Computed values

r2SCAN gives In2Al2NP3 (space group Amm2) (on the lattice of In2Al2NAs3) a lowest ω$_{opt}$(Γ) (< 0 if imaginary) of 53.75 cm-1.